Computed values

Compound, Case, Functional, Remark, ZPE correction to ΔE_rxn (product relative to separated reactants) [eV]
silicon (100) surface in the 2×1 reconstruction with one chlorine atom at each end of every dimer, "etch step (*Si)2(*SiCl)SiCl + Br2(g) → (*Si)2SiBrCl + *SiBrCl (Br2 breaking the Si-Si dimer bond), 1.18 nm² cell", r2SCAN+rVV10, "a ligand bridges two atoms, which the equation doesn't show", 0.02